the reaction SiBr* → Br* + Si* on Si-terminated tetragonal MoSi2(112) / rev-vdW-DF2 / TS Si···Br distance (bond cleavage) 2.42 Å / imaginary frequency of the transition state (magnitude, rigid slab) 51 cm-1 / transition-state net Bader charge of the adsorbate -0.21 e / zero-point energy correction to the forward activation energy 0.00 eV
the reaction SiBr2* → SiBr* + Br* on Si-terminated NbSi2(10-12) / rev-vdW-DF2 / TS Si···Br distance (bond cleavage) 2.57 Å / imaginary frequency of the transition state (magnitude, rigid slab) 37 cm-1 / transition-state net Bader charge of the adsorbate -0.40 e / zero-point energy correction to the forward activation energy -0.01 eV